Computed values

Calculations on a neutral vacant Ti site (VTi) (next to 10 Al and 2 Ti) in Al₆Pt₂TaTi₃ (space group Imm2) (24-atom cell, from the pure elements) with GGA-PBEsol yield a defect formation energy of 2.5 eV.
Calculations on a neutral vacant Se site (VSe) (site 3 of 3) in ZrHfSSe₃ (space group P2/m) (24-atom cell, from the pure elements) with r²SCAN+rVV10 yield a defect formation energy of 3.9 eV.
Calculations on a neutral vacant Si site (VSi) (site 1 of 3) in Si₇C (space group I-42m) (32-atom cell, Si-rich) with SOGGA yield a defect formation energy of 3.3 eV.
Calculations on a neutral vacant Ti site (VTi) in W₂Ti (space group I4/mmm) (27-atom cell, W-rich) with r²SCAN yield a defect formation energy of 4.4 eV.